Simulation summary

Crystal; Space group; Functional; Result
strontium hydride bromide; P4/nmm; DFT (r2SCAN); "pressure derivative of the average refractive index (dn/dP) 14.95 10⁻³ per GPa; maximum stress-optic coefficient 3.11 per TPa; maximum acousto-optical figure of merit n⁶p²/(ρv³) for longitudinal sound waves 13.9 10⁻¹⁵ s³/kg"
CsSi4(SeH)3Se7; R3; r2SCAN+rVV10; "pressure derivative of the average refractive index (dn/dP) 111.67 10⁻³ per GPa; maximum stress-optic coefficient 62 per TPa; maximum acousto-optical figure of merit n⁶p²/(ρv³) for longitudinal sound waves 253.2 10⁻¹⁵ s³/kg; maximum Brillouin figure of merit n⁷p²/(ρv) 1628.1 10⁻⁹ m² s/kg"
CsAuTe; Pmma; DFT (r2SCAN); "pressure derivative of the average refractive index (dn/dP) 134.76 10⁻³ per GPa; maximum stress-optic coefficient 422.23 per TPa; maximum acousto-optical figure of merit n⁶p²/(ρv³) for longitudinal sound waves 1861.77 10⁻¹⁵ s³/kg; maximum Brillouin figure of merit n⁷p²/(ρv) 6026 10⁻⁹ m² s/kg"
RbAuSe; Cmcm; r2SCAN+rVV10; "pressure derivative of the average refractive index (dn/dP) 53.50 10⁻³ per GPa; maximum stress-optic coefficient 42.28 per TPa; maximum acousto-optical figure of merit n⁶p²/(ρv³) for longitudinal sound waves 157.5 10⁻¹⁵ s³/kg; maximum Brillouin figure of merit n⁷p²/(ρv) 1172.1 10⁻⁹ m² s/kg"
TiNF; P21/c; DFT (r2SCAN); "pressure derivative of the average refractive index (dn/dP) 0.02 10⁻³ per GPa; maximum stress-optic coefficient 26.76 per TPa; maximum acousto-optical figure of merit n⁶p²/(ρv³) for longitudinal sound waves 12.41 10⁻¹⁵ s³/kg; maximum Brillouin figure of merit n⁷p²/(ρv) 2930 10⁻⁹ m² s/kg"
lithium gallium hydride; Cmcm; DFT-PBEsol; "pressure derivative of the average refractive index (dn/dP) 92.34 10⁻³ per GPa; maximum stress-optic coefficient 33.03 per TPa; maximum Brillouin figure of merit n⁷p²/(ρv) 1617.1 10⁻⁹ m² s/kg"
KI5O13; P1; r2SCAN+rVV10; "pressure derivative of the average refractive index (dn/dP) 49.14 10⁻³ per GPa; maximum stress-optic coefficient 35.05 per TPa; maximum acousto-optical figure of merit n⁶p²/(ρv³) for longitudinal sound waves 96.2 10⁻¹⁵ s³/kg; maximum Brillouin figure of merit n⁷p²/(ρv) 1291 10⁻⁹ m² s/kg"
cesium tribromide; Pnma; r2SCAN+rVV10; "pressure derivative of the average refractive index (dn/dP) 71.47 10⁻³ per GPa; maximum acousto-optical figure of merit n⁶p²/(ρv³) for longitudinal sound waves 258.27 10⁻¹⁵ s³/kg; maximum Brillouin figure of merit n⁷p²/(ρv) 2215.7 10⁻⁹ m² s/kg"
potassium hexabromopalladate(IV); I4/m; r2SCAN+rVV10; "pressure derivative of the average refractive index (dn/dP) 123.32 10⁻³ per GPa; maximum stress-optic coefficient 215 per TPa; maximum acousto-optical figure of merit n⁶p²/(ρv³) for longitudinal sound waves 1129.3 10⁻¹⁵ s³/kg; maximum Brillouin figure of merit n⁷p²/(ρv) 10794.2 10⁻⁹ m² s/kg"
CsCuMoSe4; I-4; r2SCAN+rVV10; "pressure derivative of the average refractive index (dn/dP) 108.51 10⁻³ per GPa; maximum stress-optic coefficient 132.06 per TPa; maximum acousto-optical figure of merit n⁶p²/(ρv³) for longitudinal sound waves 740.2 10⁻¹⁵ s³/kg; maximum Brillouin figure of merit n⁷p²/(ρv) 5577.4 10⁻⁹ m² s/kg"
K2SnH6; Fm-3m; r2SCAN+rVV10; "pressure derivative of the average refractive index (dn/dP) 31.36 10⁻³ per GPa; maximum stress-optic coefficient 16.9 per TPa; maximum acousto-optical figure of merit n⁶p²/(ρv³) for longitudinal sound waves 17.42 10⁻¹⁵ s³/kg; maximum Brillouin figure of merit n⁷p²/(ρv) 339 10⁻⁹ m² s/kg"
Pb2SnCl6; Pnma; r2SCAN+rVV10; "pressure derivative of the average refractive index (dn/dP) 42.88 10⁻³ per GPa; maximum stress-optic coefficient 27.76 per TPa; maximum acousto-optical figure of merit n⁶p²/(ρv³) for longitudinal sound waves 135.38 10⁻¹⁵ s³/kg; maximum Brillouin figure of merit n⁷p²/(ρv) 1350 10⁻⁹ m² s/kg"
barium hydride iodide; P4/nmm; DFT (r2SCAN); "pressure derivative of the average refractive index (dn/dP) 28.74 10⁻³ per GPa; maximum stress-optic coefficient 10.12 per TPa; maximum acousto-optical figure of merit n⁶p²/(ρv³) for longitudinal sound waves 47.3 10⁻¹⁵ s³/kg"
RbCu3Br2Cl2; C2; DFT (r2SCAN); "pressure derivative of the average refractive index (dn/dP) 68.57 10⁻³ per GPa; maximum acousto-optical figure of merit n⁶p²/(ρv³) for longitudinal sound waves 122.87 10⁻¹⁵ s³/kg; maximum Brillouin figure of merit n⁷p²/(ρv) 1004.2 10⁻⁹ m² s/kg"
K2SiP2; Ibam; r2SCAN+rVV10; "pressure derivative of the average refractive index (dn/dP) 11.93 10⁻³ per GPa; maximum stress-optic coefficient 28.5 per TPa; maximum acousto-optical figure of merit n⁶p²/(ρv³) for longitudinal sound waves 17.96 10⁻¹⁵ s³/kg; maximum Brillouin figure of merit n⁷p²/(ρv) 976.4 10⁻⁹ m² s/kg"
CuGaBr4; P-42c; r2SCAN+rVV10; "pressure derivative of the average refractive index (dn/dP) 45.88 10⁻³ per GPa; maximum stress-optic coefficient 48.6 per TPa; maximum acousto-optical figure of merit n⁶p²/(ρv³) for longitudinal sound waves 66.73 10⁻¹⁵ s³/kg; maximum Brillouin figure of merit n⁷p²/(ρv) 702.1 10⁻⁹ m² s/kg"
YAc3Nb4O16; P-4; r2SCAN+rVV10; "pressure derivative of the average refractive index (dn/dP) 4.74 10⁻³ per GPa; maximum stress-optic coefficient 15.9 per TPa; maximum acousto-optical figure of merit n⁶p²/(ρv³) for longitudinal sound waves 2.46 10⁻¹⁵ s³/kg; maximum Brillouin figure of merit n⁷p²/(ρv) 122.4 10⁻⁹ m² s/kg"
RbF2; I4/mmm; r2SCAN+rVV10; "pressure derivative of the average refractive index (dn/dP) 27.18 10⁻³ per GPa; maximum stress-optic coefficient 81.8 per TPa; maximum acousto-optical figure of merit n⁶p²/(ρv³) for longitudinal sound waves 57.8 10⁻¹⁵ s³/kg; maximum Brillouin figure of merit n⁷p²/(ρv) 793.8 10⁻⁹ m² s/kg"
V2O5; Cmm2; r2SCAN+rVV10; "pressure derivative of the average refractive index (dn/dP) 34.92 10⁻³ per GPa; maximum stress-optic coefficient 27.45 per TPa; maximum acousto-optical figure of merit n⁶p²/(ρv³) for longitudinal sound waves 141.5 10⁻¹⁵ s³/kg; maximum Brillouin figure of merit n⁷p²/(ρv) 2545.5 10⁻⁹ m² s/kg"
rock-salt CsF; Fm-3m; r2SCAN+rVV10; "pressure derivative of the average refractive index (dn/dP) 14.15 10⁻³ per GPa; maximum stress-optic coefficient 5.7 per TPa; maximum acousto-optical figure of merit n⁶p²/(ρv³) for longitudinal sound waves 7.74 10⁻¹⁵ s³/kg; maximum Brillouin figure of merit n⁷p²/(ρv) 89.0 10⁻⁹ m² s/kg"
RbAu(SeO4)2; C2/m; r2SCAN+rVV10; "pressure derivative of the average refractive index (dn/dP) 22.78 10⁻³ per GPa; maximum stress-optic coefficient 18.43 per TPa; maximum acousto-optical figure of merit n⁶p²/(ρv³) for longitudinal sound waves 29.7 10⁻¹⁵ s³/kg; maximum Brillouin figure of merit n⁷p²/(ρv) 363.9 10⁻⁹ m² s/kg"
northupite (Na3Mg(CO3)2Cl); -; DFT (r2SCAN); "pressure derivative of the average refractive index (dn/dP) 4.11 10⁻³ per GPa; maximum stress-optic coefficient 4.06 per TPa; maximum acousto-optical figure of merit n⁶p²/(ρv³) for longitudinal sound waves 0.70 10⁻¹⁵ s³/kg; maximum Brillouin figure of merit n⁷p²/(ρv) 40.4 10⁻⁹ m² s/kg"
Ba2H3I; P-3m1; r2SCAN+rVV10; "pressure derivative of the average refractive index (dn/dP) 20.15 10⁻³ per GPa; maximum stress-optic coefficient 17.14 per TPa; maximum acousto-optical figure of merit n⁶p²/(ρv³) for longitudinal sound waves 19.01 10⁻¹⁵ s³/kg; maximum Brillouin figure of merit n⁷p²/(ρv) 370 10⁻⁹ m² s/kg"
Zn4TeCl6; F-43m; DFT (r2SCAN); "pressure derivative of the average refractive index (dn/dP) 20.26 10⁻³ per GPa; maximum stress-optic coefficient 43.7 per TPa; maximum acousto-optical figure of merit n⁶p²/(ρv³) for longitudinal sound waves 14.13 10⁻¹⁵ s³/kg; maximum Brillouin figure of merit n⁷p²/(ρv) 210.5 10⁻⁹ m² s/kg"
CsTlTeS2; Cc; r2SCAN+rVV10; "pressure derivative of the average refractive index (dn/dP) 144.48 10⁻³ per GPa; maximum stress-optic coefficient 171.85 per TPa; maximum acousto-optical figure of merit n⁶p²/(ρv³) for longitudinal sound waves 2085.8 10⁻¹⁵ s³/kg; maximum Brillouin figure of merit n⁷p²/(ρv) 14486.2 10⁻⁹ m² s/kg"
orthorhombic barium iodide; -; r2SCAN+rVV10; "pressure derivative of the average refractive index (dn/dP) 32.77 10⁻³ per GPa; maximum stress-optic coefficient 20.86 per TPa; maximum acousto-optical figure of merit n⁶p²/(ρv³) for longitudinal sound waves 43.6 10⁻¹⁵ s³/kg; maximum Brillouin figure of merit n⁷p²/(ρv) 506.3 10⁻⁹ m² s/kg"
RbLiCu2Br4; I222; r2SCAN+rVV10; "pressure derivative of the average refractive index (dn/dP) 61.79 10⁻³ per GPa; maximum stress-optic coefficient 59 per TPa; maximum acousto-optical figure of merit n⁶p²/(ρv³) for longitudinal sound waves 97.22 10⁻¹⁵ s³/kg; maximum Brillouin figure of merit n⁷p²/(ρv) 862.6 10⁻⁹ m² s/kg"
molybdenum trioxide; R3c; r2SCAN+rVV10; "pressure derivative of the average refractive index (dn/dP) 26.70 10⁻³ per GPa; maximum stress-optic coefficient 172.86 per TPa; maximum acousto-optical figure of merit n⁶p²/(ρv³) for longitudinal sound waves 128.3 10⁻¹⁵ s³/kg; maximum Brillouin figure of merit n⁷p²/(ρv) 2660 10⁻⁹ m² s/kg"
BaZnPF; P4/nmm; DFT (r2SCAN); "pressure derivative of the average refractive index (dn/dP) 1.87 10⁻³ per GPa; maximum stress-optic coefficient 21.56 per TPa; maximum acousto-optical figure of merit n⁶p²/(ρv³) for longitudinal sound waves 12.8 10⁻¹⁵ s³/kg"
α-Zn2V2O7; C2/c; r2SCAN+rVV10; "pressure derivative of the average refractive index (dn/dP) 19.17 10⁻³ per GPa; maximum stress-optic coefficient 11.2 per TPa; maximum acousto-optical figure of merit n⁶p²/(ρv³) for longitudinal sound waves 26.62 10⁻¹⁵ s³/kg; maximum Brillouin figure of merit n⁷p²/(ρv) 708.1 10⁻⁹ m² s/kg"